At the N12-SX level, MoN₂F₄ [P1̄, No. 2] (at 4 GPa) shows a largest atomic spin magnetic moment of 1.741 μB.
At the DFT-r2SCAN level, Ti₂Ta₂Ru [I4/mmm, No. 139] shows an electronic density of states near the Fermi level (within about 0.2 eV) of 1.128 states/eV per atom.
According to HSE06+D3(BJ), 1T-titanium ditelluride has an electronic density of states near the Fermi level (within about 0.2 eV) of 0.309 states/eV per atom and a mean carrier speed at the Fermi energy of 5.581 10⁵ m/s.
According to PET-OMat-S (machine-learned potential), TiIrCdAl [F4̄3m, No. 216] (remark: without LO-TO splitting) has a highest-frequency Γ mode without LO–TO splitting of 254 cm-1.
At the DFT-HSE06 level, Ti₃Sn [Pm3̄m, No. 221] (+1% uniaxial strain along [111]) shows a calculated E_gap of 0.00 eV.
At the PET-OMAD-S (machine-learned potential) level, silver zinc tin sulfide [I4̄2m, No. 121] (+1% biaxial strain in the (001) plane) shows an average volume per atom of 22.4 A^3/atom.
According to r²SCANh, SnSi5 [I-4m2] (+3.6% uniaxial strain along [110]) has a calculated smallest direct gap of 0.772 eV.
At the HSE12s level, Sb3Ga2N4As [R3m] shows an average volume per atom of 19.5 A^3/atom.